DFT results

KBiF6 (space group Ia-3, No. 206), rubidium substitutional on potassium, substituted fraction x = 1/4 by LDA => calculated widest gap in the density of states around E_F 5.048 eV, calculated energy gap between occupied and unoccupied states 2.744 eV
NiGa2S4, neutral nickel vacancy in a sheet, 28-atom simulation cell by r²SCAN => calculated widest gap in the density of states around E_F 0.472 eV, calculated energy gap between occupied and unoccupied states 0.000 eV
Na2Li2TeSe (space group R3m, No. 160), zinc substitutional on sodium (next to 6 Li, 1 Se and 3 Te), Zn doping level: 12.5% by PBE0 => calculated widest gap in the density of states around E_F 2.277 eV, calculated energy gap between occupied and unoccupied states 0.000 eV
TiSiC2 (space group P3m1, No. 156) by r²SCAN => calculated widest gap in the density of states around E_F 1.213 eV, calculated energy gap between occupied and unoccupied states 1.213 eV
CdZnS2 (space group P3m1, No. 156), selenium substitutional on sulfur (next to 3 Cd and 1 Zn), substituted fraction x = 1/18 by HSE06@PBE => calculated widest gap in the density of states around E_F 2.315 eV, calculated energy gap between occupied and unoccupied states 2.315 eV
Na2CaOF2 (space group P4/mmm, No. 123), (001) biaxial strain ε_∥ = +1%, ordered-cell indexing by HSE06 => calculated widest gap in the density of states around E_F 3.623 eV, calculated energy gap between occupied and unoccupied states 3.623 eV
GeSb2SeTe3, neutral germanium vacancy in a sheet, 28-atom simulation cell by PBE (remark: doubtful: the moment doesn't fit the electron count, so bands are partly filled on this k-mesh) => calculated widest gap in the density of states around E_F 0.376 eV, calculated energy gap between occupied and unoccupied states 0.000 eV
InGa2AlAs4 (space group R3m, No. 160) by r²SCAN => calculated widest gap in the density of states around E_F 0.410 eV, calculated energy gap between occupied and unoccupied states 0.410 eV
Mg3CTe (space group Pm-3m, No. 221) by vdW-DF-cx => calculated widest gap in the density of states around E_F 0.861 eV, calculated energy gap between occupied and unoccupied states 0.861 eV
In2GaAlP4 (space group R3m, No. 160), neutral antisite gallium on the indium sublattice (site 2 of 2), 32-atom simulation cell by HSE03 => calculated widest gap in the density of states around E_F 1.534 eV, calculated energy gap between occupied and unoccupied states 1.534 eV [experiment: undoped Al0.25Ga0.25In0.5P (alloy, F-43m): band gap = 2.25 eV (disordered alloy, at direct-indirect crossover composition)]
wurtzite MgTe by LDA => calculated widest gap in the density of states around E_F 2.056 eV, calculated energy gap between occupied and unoccupied states 2.056 eV [experiment: band gap = 3.49 eV (β, wurtzite, direct)]
matlockite-type BaFI by PBE0@PBE => calculated widest gap in the density of states around E_F 5.607 eV, calculated energy gap between occupied and unoccupied states 5.607 eV
nitratine (NaNO3) (space group R-3c), Ca substituting for Na, 1 in 8 by PBE => calculated widest gap in the density of states around E_F 2.885 eV, calculated energy gap between occupied and unoccupied states 0.000 eV
W3MoSe6Te2 (space group P3m1, No. 156) by optB88-vdW => calculated widest gap in the density of states around E_F 0.257 eV, calculated energy gap between occupied and unoccupied states 0.257 eV
GeSi2 (space group Cm, No. 8), neutral antisite germanium on the silicon sublattice (site 2 of 8), 24-atom simulation cell by PBE0 => calculated widest gap in the density of states around E_F 1.800 eV, calculated energy gap between occupied and unoccupied states 1.800 eV
YSc3AlN5 (space group Cm, No. 8) by WC => calculated widest gap in the density of states around E_F 0.215 eV, calculated energy gap between occupied and unoccupied states 0.215 eV